First-principles data

Q: What does HSE06 give for a (11-20) slab of Zn5SSe3Te (R3m, rhombohedral) (4.0 Å thick film)?
A: The calculated E_gap is 3.47 eV.

Task: estimate the r2SCAN result for a (11-20) slab of delafossite CuAlO2 (R-3m, rhombohedral) (8.5 Å thick film).
Answer: calculated E_gap 1.92 eV

Task: estimate the LDA result for K2SCl6 (C2/m).
Answer: calculated E_gap 1.95 eV

Task: estimate the HSEsol result for a (110) slab of BeCN2 (I-42d, tetragonal) (10.9 Å thick film).
Answer: calculated E_gap 5.73 eV

Task: estimate the sX-LDA result for Pd2Ge (I4/mmm, tetragonal).
Answer: calculated E_gap 0.00 eV

Q: What does HSE06 give for NbAlC (P4/nmm)?
A: The calculated E_gap is 0.00 eV.

Q: What does HSE06 give for a (11-20) slab of LiBa2CuP2 (P-6m2, hexagonal) (4.3 Å thick film)?
A: The calculated E_gap is 1.03 eV.

Task: estimate the PBEsol result for the (001) surface of PdAu2In6 (Immm) (13.7 Å film).
Answer: calculated E_gap 0.00 eV

Q: What does PBEsol give for a (100) slab of V7Rh (I4/mmm, tetragonal) (6.3 Å thick film)?
A: The calculated E_gap is 0.00 eV.

Task: estimate the HSEsol result for MoPt5Cu4 (P4/mmm, tetragonal).
Answer: calculated E_gap 0.00 eV

Task: estimate the HSE06 result for a (100)-oriented film of LaAuGaAl2 (film thickness ca. 9 Å, Miller indices {100} in the underlying tetragonal lattice, Sn substitution at the outermost Al positions).
Answer: calculated E_gap 0.00 eV

Q: What does HSE12 give for a (010) slab of CaBiS2Br (C2/m, monoclinic) (6.0 Å thick film)?
A: The calculated E_gap is 2.70 eV.

Q: What does PBEsol give for Cu4Zn2Ge2S4TeSe3 (P1)?
A: The calculated E_gap is 0.00 eV.

Q: What does HSE06 give for a (110) slab of Sr2AgZn (P4/mmm, tetragonal) (5.4 Å thick film)?
A: The calculated E_gap is 0.00 eV.

Task: estimate the HISS result for a (010) slab of YAsS (Pnma, orthorhombic) (7.5 Å thick film).
Answer: calculated E_gap 1.16 eV

Q: What does HISS give for a (100) slab of RbLi2F3 (I4/mmm, tetragonal) (7.7 Å thick film)?
A: The calculated E_gap is 8.48 eV.

Q: What does GW (G0W0@r2SCAN) give for CdZnSeTe (Cc, monoclinic)?
A: The calculated E_gap is 1.85 eV.

Q: What does HSE06 give for a (11-20) slab of InTeS2 (R-3m, rhombohedral) (3.8 Å thick film) (remark: doubtful)?
A: The calculated E_gap is 0.47 eV.

Task: estimate the PBEsol result for the (10-11) surface of D019 Fe3Ge (P63/mmc) (12.0 Å film).
Answer: calculated E_gap 0.00 eV

Q: What does HISS give for a (100) slab of La3Cu (Pnma, orthorhombic) (10.5 Å thick film)?
A: The calculated E_gap is 0.00 eV.

Q: What does HSE12+SOC give for a (0001)-oriented film of MgAg3In3 (~11 Å thick, indexed on the ordered crystal's axes, outermost In replaced by Sn)?
A: The calculated E_gap is 0.00 eV.

Q: What does evGW0@r2SCAN give for TaNb3S10 (P1, triclinic)?
A: The calculated E_gap is 1.00 eV.

Task: estimate the r2SCAN+rVV10 result for a (101) slab of Rb2NiBr4Cl2 (I4/mmm, tetragonal) (5.8 Å thick film).
Answer: calculated E_gap 0.54 eV

Q: What does HSE03 give for a (110) slab of Rh8Ni (I4/mmm, tetragonal) (16.9 Å thick film)?
A: The calculated E_gap is 0.00 eV.